Relaxed structures from a DFT study of Sn on Ga's site at the As core of the Lomer edge dislocation in GaAs (F-43m)

They can include metastable forms and reference structures, such as a clean host or a free molecule. Learned potentials proposed many of the starting structures, and made any amorphous part.

The defect in the dipole's cell (As280Ga279Sn, net moment 1 μB), relaxed in r2SCAN:
560
Lattice="19.9079 -20.1493 -2.0116 19.9108 20.1493 1.9971 0 0 16.0337" pbc="T T T"
As 30.525 -4.927 -0.068
Ga 19.965 -17.998 -0.007
As 22.055 -16.562 -0.008
As 18.092 -16.501 -0.008
Ga 24.43 -12.285 -0.01
Ga 20.441 -12.249 -0.008
Ga 16.543 -12.146 -0.006
Ga 12.63 -11.985 -0.005
As 26.508 -10.886 -0.011
As 18.529 -10.758 -0.007
As 22.452 -10.812 -0.01
As 10.615 -10.679 -0.004
As 14.636 -10.683 -0.006
Ga 8.635 -6.68 -0.004
Ga 12.595 -6.679 -0.006
Ga 16.491 -6.57 -0.007
Ga 20.356 -6.481 -0.01
Ga 24.363 -6.475 -0.013
Ga 28.441 -6.399 -0.017
Ga 32.608 -6.399 -0.018
As 10.614 -5.364 -0.004
As 6.731 -5.227 -0.004
As 14.499 -5.228 -0.006
As 18.345 -5.04 -0.007
As 22.301 -5.03 -0.008
As 26.332 -4.976 -0.007
As 34.717 -4.976 -0.009
Ga 9.399 -1.24 -0.005
Ga 11.831 -1.241 -0.005
Ga 5.565 -0.822 -0.003
Ga 15.665 -0.822 -0.007
Ga 1.564 -0.74 -0.004
Ga 19.667 -0.74 -0.01
Ga 23.686 -0.694 -0.015
Ga 37.364 -0.693 -0.02
Ga 27.713 -0.574 -0.035
Ga 33.338 -0.573 -0.037
As 19.582 -19.398 1.999
Ga 18.299 -15.089 1.999
Ga 22.262 -15.14 1.997
As 20.334 -13.669 1.997
As 24.348 -13.737 1.995
As 16.475 -13.523 1.998
Ga 18.525 -9.365 1.998
Ga 22.449 -9.369 1.995
Ga 26.491 -9.398 1.994
Ga 10.615 -9.337 2
Ga 14.623 -9.338 1.998
As 8.607 -8.021 2.001
As 12.622 -8.02 1.999
As 16.574 -7.937 1.998
As 20.464 -7.903 1.996
As 24.456 -7.931 1.995
As 28.504 -7.884 1.994
Ga 10.615 -4.033 2
Ga 6.854 -3.868 2.001
Ga 14.377 -3.869 1.999
Ga 18.131 -3.629 1.997
Ga 22.064 -3.601 1.996
Ga 26.077 -3.524 1.994
Ga 34.973 -3.524 1.992
Sn 30.525 -3.177 1.995
As 8.795 -2.513 2
As 12.435 -2.514 2
As 5.139 -2.213 2.003
As 16.091 -2.212 1.998
As 20.005 -2.143 1.997
As 23.963 -2.109 1.996
As 37.086 -2.108 1.99
As 27.935 -1.929 1.994
As 33.115 -1.928 1.991
Ga 8.188 1.911 2.002
Ga 13.043 1.911 1.999
Ga 4.064 2.1 2.004
Ga 17.168 2.1 1.997
Ga 21.175 2.15 1.996
Ga 25.103 2.226 1.996
Ga 35.948 2.226 1.99
Ga 28.793 2.67 1.994
Ga 32.257 2.67 1.992
As 10.616 3.11 2
As 6.247 3.47 2.002
As 14.984 3.469 1.999
As 19.085 3.587 1.997
As 23.048 3.648 1.996
As 26.77 3.926 1.994
As 34.279 3.926 1.992
As 30.525 4.269 1.993
Ga 8.599 7.72 2.001
Ga 12.634 7.719 1.999
Ga 16.711 7.864 1.998
Ga 20.7 7.901 1.997
Ga 24.597 8.004 1.995
Ga 28.511 8.165 1.994
As 10.616 9.244 2
As 14.633 9.264 1.998
As 18.688 9.336 1.998
As 22.611 9.392 1.995
As 26.504 9.466 1.995
Ga 24.65 13.58 1.994
Ga 16.779 13.675 1.995
Ga 20.784 13.668 1.995
As 18.839 15.12 1.998
As 22.796 15.109 1.996
Ga 19.963 -17.999 4.005
As 22.053 -16.563 4.002
As 18.093 -16.499 4.007
Ga 24.43 -12.284 4
Ga 20.44 -12.249 4.002
Ga 16.542 -12.146 4.003
Ga 12.629 -11.984 4.003
As 26.508 -10.885 4
As 18.528 -10.758 4.002
As 22.452 -10.812 4
As 10.615 -10.679 4.004
As 14.635 -10.683 4.003
Ga 8.635 -6.679 4.006
Ga 12.595 -6.679 4.004
Ga 16.491 -6.569 4.003
Ga 20.356 -6.481 4.002
Ga 24.363 -6.474 4.002
Ga 28.441 -6.399 4.004
Ga 32.609 -6.399 4.003
As 10.614 -5.364 4.005
As 6.731 -5.227 4.006
As 14.499 -5.228 4.004
As 18.345 -5.04 4.001
As 22.301 -5.03 3.999
As 26.332 -4.975 3.995
As 34.717 -4.976 3.993
Ga 9.399 -1.24 4.005
Ga 11.832 -1.241 4.005
Ga 5.565 -0.822 4.008
Ga 15.665 -0.822 4.003
Ga 1.564 -0.74 4.011
Ga 19.667 -0.74 4.004
Ga 23.686 -0.693 4.007
Ga 37.364 -0.692 4.001
Ga 27.713 -0.574 4.023
Ga 33.337 -0.574 4.021
As 7.757 0.531 4.007
As 13.473 0.531 4.003
As 3.693 0.698 4.009
As 17.537 0.698 4.002
As 21.557 0.751 4.003
As 25.558 0.85 4.016
As 35.493 0.851 4.01
As 29.275 1.324 3.995
As 31.775 1.325 3.993
Ga 10.616 4.635 4.005
Ga 6.405 4.912 4.007
Ga 14.827 4.911 4.003
Ga 18.878 5.009 4.002
Ga 22.841 5.06 4.003
Ga 26.678 5.3 3.999
Ga 34.372 5.299 3.997
Ga 30.525 5.57 3.997
As 8.582 6.216 4.005
As 12.65 6.216 4.004
As 16.791 6.412 4.003
As 20.806 6.48 4.002
As 24.664 6.627 3.999
As 28.516 6.831 3.998
As 32.535 6.83 3.996
Ga 10.617 10.745 4.005
Ga 14.65 10.751 4.004
Ga 18.692 10.78 4.002
Ga 22.616 10.785 4
Ga 26.517 10.811 3.999
As 16.685 12.218 4.003
As 20.677 12.247 4.001
As 24.567 12.213 3.999
As 12.637 12.266 4.004
Ga 19.078 16.55 4.002
Ga 23.01 16.52 4.001
As 21.136 18.006 4.001
As 30.525 -4.928 4.056
As 19.561 -19.404 6.006
Ga 18.299 -15.089 6.011
Ga 22.261 -15.14 6.006
As 20.334 -13.669 6.007
As 24.348 -13.737 6.004
As 16.474 -13.523 6.007
Ga 18.524 -9.365 6.007
Ga 22.449 -9.368 6.005
Ga 26.491 -9.401 6.008
Ga 30.525 -9.401 6.002
Ga 10.615 -9.336 6.009
Ga 14.623 -9.338 6.007
As 8.607 -8.02 6.01
As 12.622 -8.02 6.008
As 16.573 -7.938 6.007
As 20.463 -7.904 6.006
As 24.456 -7.933 6.005
As 28.499 -7.885 6.01
Ga 10.615 -4.032 6.009
Ga 6.848 -3.867 6.01
Ga 14.384 -3.867 6.008
Ga 18.152 -3.627 6.005
Ga 22.117 -3.598 6.003
Ga 26.206 -3.519 6
Ga 34.844 -3.52 5.998
Ga 30.525 -3.362 6.006
As 8.792 -2.513 6.009
As 12.439 -2.515 6.009
As 5.126 -2.215 6.011
As 16.104 -2.214 6.006
As 20.038 -2.148 6.005
As 24.043 -2.117 6.003
As 37.006 -2.117 5.998
As 28.202 -2.017 5.989
As 32.848 -2.017 5.987
Ga 8.187 1.911 6.011
Ga 13.044 1.911 6.008
Ga 4.063 2.1 6.014
Ga 17.169 2.1 6.007
Ga 21.177 2.15 6.009
Ga 25.1 2.226 6.02
Ga 35.951 2.227 6.014
Ga 28.792 2.672 5.995
Ga 32.258 2.672 5.994
As 10.615 3.11 6.01
As 6.246 3.47 6.011
As 14.985 3.469 6.008
As 19.086 3.586 6.007
As 23.047 3.65 6.011
As 26.768 3.927 6.003
As 34.281 3.926 6.001
As 30.525 4.27 6
Ga 8.599 7.72 6.01
Ga 12.634 7.719 6.009
Ga 16.711 7.865 6.008
Ga 20.701 7.901 6.007
Ga 24.598 8.003 6.004
Ga 28.511 8.165 6.002
As 10.616 9.244 6.01
As 14.633 9.264 6.009
As 18.689 9.336 6.007
As 22.612 9.392 6.004
As 26.505 9.466 6.003
Ga 24.65 13.58 6.004
Ga 16.778 13.675 6.011
Ga 20.784 13.668 6.007
As 18.839 15.12 6.005
As 22.796 15.109 6.005
Ga 19.954 -18.003 8.009
As 22.047 -16.566 8.008
As 18.077 -16.511 8.009
Ga 24.43 -12.285 8.01
Ga 20.442 -12.246 8.01
Ga 16.541 -12.146 8.011
Ga 12.628 -11.984 8.012
As 26.508 -10.887 8.011
As 18.528 -10.758 8.011
As 22.453 -10.811 8.009
As 10.614 -10.678 8.013
As 14.635 -10.683 8.011
Ga 8.634 -6.678 8.014
Ga 12.596 -6.678 8.012
Ga 16.494 -6.568 8.011
Ga 20.362 -6.478 8.009
Ga 24.372 -6.469 8.007
Ga 28.463 -6.375 8.006
Ga 32.586 -6.375 8.005
As 10.614 -5.364 8.013
As 6.729 -5.227 8.014
As 14.501 -5.227 8.012
As 18.35 -5.04 8.01
As 22.311 -5.029 8.008
As 26.349 -4.974 8.006
As 34.7 -4.974 8.004
As 30.525 -4.85 8.011
Ga 9.399 -1.24 8.013
Ga 11.832 -1.24 8.013
Ga 5.557 -0.824 8.015
Ga 15.673 -0.823 8.011
Ga 1.547 -0.743 8.017
Ga 19.684 -0.743 8.01
Ga 23.719 -0.698 8.009
Ga 37.33 -0.697 8.003
Ga 27.812 -0.623 8.003
Ga 33.238 -0.623 8.001
As 7.752 0.529 8.014
As 13.478 0.529 8.011
As 3.682 0.695 8.016
As 17.548 0.695 8.009
As 21.578 0.745 8.009
As 25.613 0.819 8.008
As 35.438 0.82 8.002
As 29.28 1.338 8.004
As 31.769 1.338 8.003
Ga 10.616 4.635 8.014
Ga 6.405 4.912 8.016
Ga 14.828 4.911 8.012
Ga 18.879 5.009 8.012
Ga 22.842 5.06 8.015
Ga 26.681 5.301 8.007
Ga 34.37 5.3 8.004
Ga 30.525 5.57 8.005
As 8.582 6.216 8.014
As 12.65 6.215 8.013
As 16.792 6.412 8.012
As 20.807 6.48 8.012
As 24.665 6.626 8.008
As 28.517 6.832 8.007
As 32.533 6.832 8.005
Ga 14.65 10.748 8.018
Ga 18.692 10.781 8.012
Ga 22.616 10.785 8.009
Ga 26.517 10.811 8.008
As 16.685 12.217 8.014
As 20.677 12.246 8.011
As 24.567 12.212 8.008
As 12.642 12.264 8.021
Ga 22.989 16.522 8.009
Ga 19.024 16.552 8.01
As 21.103 18.002 8.009
As 19.561 -19.404 10.013
Ga 18.298 -15.089 10.008
Ga 22.26 -15.142 10.011
As 20.333 -13.67 10.011
As 24.346 -13.74 10.011
As 16.474 -13.524 10.015
Ga 18.526 -9.364 10.014
Ga 22.452 -9.366 10.012
Ga 26.497 -9.392 10.011
Ga 30.525 -9.398 10.01
Ga 10.615 -9.336 10.017
Ga 14.624 -9.337 10.015
As 8.607 -8.02 10.018
As 12.622 -8.02 10.016
As 16.575 -7.937 10.015
As 20.466 -7.902 10.013
As 24.46 -7.928 10.012
As 28.509 -7.872 10.011
Ga 10.615 -4.031 10.017
Ga 6.846 -3.866 10.018
Ga 14.385 -3.866 10.016
Ga 18.156 -3.627 10.014
Ga 22.124 -3.597 10.012
Ga 26.215 -3.519 10.011
Ga 34.835 -3.519 10.009
Ga 30.525 -3.357 10.011
As 8.791 -2.513 10.017
As 12.439 -2.515 10.017
As 5.123 -2.215 10.019
As 16.107 -2.215 10.015
As 20.043 -2.149 10.014
As 24.052 -2.118 10.012
As 36.997 -2.117 10.007
As 28.217 -2.023 10.011
As 32.833 -2.023 10.009
Ga 8.185 1.91 10.018
Ga 13.046 1.91 10.015
Ga 4.057 2.098 10.02
Ga 17.174 2.098 10.014
Ga 21.186 2.146 10.013
Ga 25.124 2.205 10.013
Ga 35.927 2.205 10.007
Ga 28.791 2.674 10.011
Ga 32.259 2.673 10.009
As 10.615 3.108 10.017
As 6.243 3.468 10.018
As 14.988 3.467 10.015
As 19.093 3.583 10.014
As 23.063 3.638 10.013
As 26.769 3.927 10.011
As 34.281 3.927 10.009
As 30.525 4.27 10.01
Ga 8.6 7.72 10.019
Ga 12.633 7.72 10.018
Ga 16.711 7.864 10.018
Ga 20.699 7.903 10.014
Ga 24.599 8.004 10.012
Ga 28.512 8.166 10.011
As 10.616 9.245 10.018
As 14.633 9.261 10.02
As 18.687 9.337 10.016
As 22.612 9.392 10.013
As 26.505 9.466 10.012
Ga 24.647 13.582 10.012
Ga 16.77 13.68 10.016
Ga 20.779 13.671 10.014
As 18.829 15.121 10.014
As 22.791 15.11 10.013
Ga 19.963 -18 12.014
As 22.053 -16.564 12.015
As 18.092 -16.499 12.011
Ga 24.429 -12.286 12.013
Ga 20.44 -12.249 12.015
Ga 16.542 -12.147 12.018
Ga 12.629 -11.985 12.02
As 26.507 -10.888 12.011
As 18.528 -10.759 12.018
As 22.452 -10.813 12.014
As 10.614 -10.679 12.021
As 14.635 -10.684 12.019
Ga 8.634 -6.678 12.022
Ga 12.596 -6.678 12.02
Ga 16.494 -6.568 12.019
Ga 20.362 -6.478 12.017
Ga 24.372 -6.469 12.016
Ga 28.463 -6.375 12.015
Ga 32.586 -6.375 12.014
As 10.614 -5.364 12.021
As 6.729 -5.227 12.022
As 14.501 -5.227 12.02
As 18.35 -5.04 12.018
As 22.311 -5.029 12.017
As 26.35 -4.974 12.016
As 34.7 -4.974 12.014
As 30.525 -4.85 12.01
Ga 9.399 -1.239 12.021
Ga 11.832 -1.24 12.021
Ga 5.557 -0.823 12.023
Ga 15.673 -0.823 12.018
Ga 1.547 -0.743 12.024
Ga 19.684 -0.743 12.017
Ga 23.719 -0.698 12.016
Ga 37.33 -0.697 12.011
Ga 27.812 -0.623 12.018
Ga 33.238 -0.623 12.016
As 7.752 0.529 12.023
As 13.478 0.53 12.019
As 3.682 0.695 12.024
As 17.548 0.695 12.018
As 21.578 0.745 12.017
As 25.613 0.819 12.017
As 35.438 0.82 12.012
As 29.28 1.338 12.017
As 31.769 1.338 12.016
Ga 10.616 4.634 12.021
Ga 6.405 4.911 12.022
Ga 14.827 4.91 12.019
Ga 18.881 5.007 12.017
Ga 22.842 5.06 12.012
Ga 26.681 5.3 12.016
Ga 34.369 5.3 12.013
Ga 30.525 5.569 12.015
As 8.582 6.214 12.021
As 12.649 6.214 12.02
As 16.794 6.409 12.019
As 20.807 6.479 12.015
As 24.666 6.626 12.015
As 28.517 6.831 12.015
As 32.533 6.831 12.013
Ga 14.644 10.757 12.02
Ga 18.689 10.782 12.019
Ga 22.614 10.786 12.017
Ga 26.517 10.812 12.016
As 16.68 12.221 12.02
As 20.674 12.247 12.018
As 24.566 12.213 12.016
As 12.632 12.277 12.021
Ga 22.985 16.522 12.018
Ga 19.017 16.553 12.019
As 21.098 18.001 12.018
As 19.582 -19.398 14.02
Ga 18.299 -15.089 14.02
Ga 22.262 -15.14 14.02
As 20.334 -13.67 14.02
As 24.349 -13.737 14.019
As 16.475 -13.523 14.023
Ga 18.525 -9.366 14.022
Ga 22.448 -9.369 14.018
Ga 26.491 -9.401 14.014
Ga 10.615 -9.337 14.025
Ga 14.623 -9.338 14.023
As 8.607 -8.021 14.026
As 12.622 -8.021 14.024
As 16.573 -7.938 14.023
As 20.463 -7.904 14.02
As 24.456 -7.933 14.017
As 28.499 -7.885 14.011
Ga 10.615 -4.031 14.025
Ga 6.847 -3.866 14.026
Ga 14.384 -3.867 14.024
Ga 18.152 -3.627 14.022
Ga 22.117 -3.598 14.022
Ga 26.206 -3.52 14.022
Ga 34.844 -3.52 14.019
Ga 30.525 -3.361 14.015
As 8.792 -2.513 14.025
As 12.439 -2.515 14.025
As 5.126 -2.215 14.028
As 16.104 -2.214 14.023
As 20.038 -2.148 14.022
As 24.043 -2.117 14.021
As 37.006 -2.116 14.016
As 28.202 -2.017 14.032
As 32.848 -2.017 14.03
Ga 8.187 1.91 14.026
Ga 13.044 1.911 14.023
Ga 4.063 2.1 14.027
Ga 17.169 2.1 14.02
Ga 21.178 2.149 14.018
Ga 25.1 2.226 14.005
Ga 35.951 2.227 14
Ga 28.792 2.672 14.026
Ga 32.258 2.671 14.025
As 10.615 3.109 14.025
As 6.246 3.469 14.026
As 14.985 3.468 14.023
As 19.087 3.585 14.021
As 23.047 3.65 14.015
As 26.769 3.926 14.019
As 34.281 3.926 14.017
As 30.525 4.27 14.02
Ga 8.6 7.719 14.025
Ga 12.633 7.719 14.024
Ga 16.711 7.863 14.021
Ga 20.701 7.9 14.02
Ga 24.598 8.003 14.019
Ga 28.511 8.165 14.019
As 10.616 9.245 14.024
As 14.633 9.261 14.02
As 18.689 9.335 14.022
As 22.612 9.391 14.02
As 26.505 9.466 14.019
Ga 24.647 13.582 14.02
Ga 16.77 13.68 14.024
Ga 20.779 13.671 14.022
As 18.829 15.121 14.023
As 22.79 15.11 14.022
As 7.756 0.531 16.031
As 13.473 0.531 16.028
As 3.693 0.698 16.032
As 17.537 0.698 16.025
As 21.558 0.751 16.023
As 25.558 0.85 16.01
As 35.493 0.851 16.004
As 29.275 1.324 16.027
As 31.774 1.324 16.025
Ga 10.616 4.635 16.029
Ga 6.405 4.912 16.031
Ga 14.827 4.911 16.027
Ga 18.878 5.009 16.026
Ga 22.841 5.06 16.023
Ga 26.679 5.3 16.023
Ga 34.372 5.299 16.02
Ga 30.525 5.57 16.023
As 8.582 6.216 16.03
As 12.649 6.216 16.028
As 16.791 6.412 16.027
As 20.806 6.479 16.025
As 24.664 6.626 16.024
As 28.516 6.831 16.024
As 32.535 6.83 16.022
Ga 10.617 10.748 16.029
Ga 14.65 10.748 16.023
Ga 18.693 10.779 16.026
Ga 22.616 10.784 16.024
Ga 26.517 10.811 16.024
As 16.685 12.216 16.025
As 20.677 12.245 16.025
As 24.567 12.212 16.023
As 12.641 12.264 16.022
Ga 22.989 16.522 16.026
Ga 19.024 16.552 16.028
As 21.103 18.002 16.026
